When GaBiTa2O8 (space group Cm) (on the lattice of InGaTa2O8) is calculated with PBEsol (remark: doubtful), the electron band mass is 3.36 m₀.
When Al2NP (space group Pmma) is calculated with HSE06+D3(BJ) (remark: doubtful: the cells may differ in a second way, such as a distortion that only some of them made, so their differences needn't come from the stated change), the calculated VBM–CBM gap is 1.09 eV.
When Ba2BiTaO6 (space group R-3) is calculated with PBEsol, the average volume per atom is 15.5 A^3/atom.
When Al5Ga3P6Sb2 (space group Cm) is calculated with PBEsol, the enthalpy of formation is -0.35 eV/atom.
When Pt4LaSi (space group Cmmm, No. 65) is calculated with MACE-MPA-0 (machine-learned potential) (remark: without LO-TO splitting), the highest-frequency Γ mode without LO–TO splitting is 261 cm⁻¹.
When HfZr2S4Se2 (space group Cm, No. 8) is calculated with r²SCAN+D3(BJ), the enthalpy of formation is -1.77 eV/atom.
We ran vdW-DF-cx on RuSr2S4 (space group I4/mmm, No. 139) (at 2 GPa) and found that its average DOS within approximately ±0.2 eV of the Fermi level is 0.669 states/eV per atom.
When Mn3HgS2Te2 (space group R3m, No. 160) is calculated with r2SCAN, the average DOS within approximately ±0.2 eV of the Fermi level is 0.214 states/eV per atom, the degree of spin polarisation around EF is -74.79 % and the largest local magnetic moment (spin contribution) is 4.464 μ_B.
When CuPdLa2Ge2 (space group P-6m2, No. 187) is calculated with PET-OMat-S (machine-learned potential), the K0 is 75 GPa.
When LaMnTiSn2 (space group I-4m2) is calculated with MACE-MPA-0 (machine-learned potential), the Hill-averaged shear modulus GH is 29.24 GPa, the E_Hill is 76.33 GPa, the elastic constant C11 is 87.44 GPa, the elastic constant C12 is 54.91 GPa, the elastic constant C13 is 47.28 GPa and the elastic constant C33 is 116.9 GPa.
We ran EAM (force field) on CoTa8 (space group I4/mmm, No. 139) (-1% biaxial strain in the (001) plane) and found that its energy difference ΔE with respect to the unstrained lattice is 1.789 meV atom⁻¹ and its half-trace of the in-plane stress tensor (compression negative) is -1.649 GPa.
We ran v2-sregTM on Sr4PBiS (space group I4mm, No. 107) and found that its electron band mass is 0.13 m₀.
We ran PET-OMAD-S (machine-learned potential) on Na2CaGe (space group Fm-3m) and found that its lowest optical-branch frequency at the BZ center (negative for an imaginary mode) is 82.10 cm⁻¹.
We ran LDA on Bi2SnHg (space group P4/mmm, No. 123) (remark: doubtful: it includes the strain energy of another functional's geometry) and found that its configurational energy (Fm-3m ordering taken as zero) is 29.04 meV atom⁻¹.
We ran HSE06 on Sc2CoNiO6 (space group P21/c) and found that its calculated VBM–CBM gap is 1.64 eV.
When RhCoCl6 (space group R-3, No. 148) (at 12 GPa) is calculated with revTPSS, the largest local magnetic moment (spin contribution) is 0.000 μ_B.
When CoIrZrMg (space group P4/nmm, No. 129) is calculated with r2SCAN, the average DOS within approximately ±0.4 eV of the Fermi level is 0.435 states/eV per atom, the degree of spin polarisation around EF is -23.22 % and the largest local magnetic moment (spin contribution) is 1.328 μ_B.
When ordered SnS1.2Te0.8 (space group P3m1, No. 156) (+1.6% biaxial strain in the (0001) plane) is calculated with r²SCAN+D3(BJ), the out-of-plane strain ε⊥ for the (0001) orientation is -1.700 %.
We ran PET-OMat-S (machine-learned potential) on Ni7Zr4Ge6 (space group Im-3m, No. 229) and found that its enthalpy of formation is -0.63 eV/atom.
When Al3InN3Sb (space group P3m1, No. 156) is calculated with r²SCAN+rVV10, the average volume per atom is 14.9 A^3/atom.
We ran HSE12s+SOC on dihafnium sulfide (space group P63/mmc, No. 194) (-2.4% uniaxial strain along [1-100]) (remark: doubtful) and found that its average DOS within approximately ±0.2 eV of the Fermi level is 0.388 states/eV per atom.
We ran HSE06 on W2Ta5 (space group C2/m, No. 12) and found that its K0 is 231 GPa.
When Ga2Co4Fe3 (space group P-3m1, No. 164) is calculated with LDA, the average DOS within approximately ±0.2 eV of the Fermi level is 0.612 states/eV per atom, the degree of spin polarisation around EF is -32.91 % and the largest local magnetic moment (spin contribution) is 2.631 μ_B.
When AlV4Mo5 (space group P4/mmm) (on the lattice of AlNb4Mo5) is calculated with r2SCAN, the average DOS within approximately ±0.2 eV of the Fermi level is 1.141 states/eV per atom.
When Ni2FeRhO6 (space group R3, No. 146) (R3 order with 75% unlike pairs) is calculated with PBEsol (remark: doubtful), the degree of spin polarisation around EF is -10.78 %.
Experiment gives unstrained HgSe (F-43m) a band gap of 0.0 eV (zero-gap material). We ran r²SCAN+rVV10 on cinnabar-type mercury selenide (+3.6% shear strain between [11-20] and [1-100]) and found that its calculated VBM–CBM gap is 0.96 eV.
When Mn2Rh3As (space group P-3m1) (on the lattice of Mn2Rh3Sb) is calculated with r2SCAN, the net spin moment is 1.67 Bohr magnetons per atom.
We ran r2SCAN on Zn5Hg2Se2Te5 (space group R3m, No. 160) and found that its ρ is 6.282 g/cc, its mean nearest-neighbour (NN) spacing is 2.612 angstrom, its lattice parameter a is 4.330 angstrom, its lattice parameter c is 74.42 angstrom and its average Hg-site bond length (4 nearest neighbors) is 2.730 angstrom.
We ran HSE06 on Ba3ZnP2O (space group P4/mmm) and found that its ρ is 4.213 g/cc, its mean nearest-neighbour (NN) spacing is 2.485 angstrom, its lattice parameter a is 4.575 angstrom, its lattice parameter c is 10.45 angstrom and its first-shell ⟨d⟩ at the P site is 2.207 angstrom.
When Au8NbTi (space group P4/m, No. 83) is calculated with MACE-MPA-0 (machine-learned potential), the average volume per atom is 17.6 A^3/atom.
We ran PBEsol on CoPtBa2Sb2 (space group P-6m2, No. 187) and found that its net spin moment is 0.26 Bohr magnetons per atom.
When ScHg2RbTe4 (space group I222, No. 23) is calculated with vdW-DF-cx, the electron band mass is 0.64 m₀.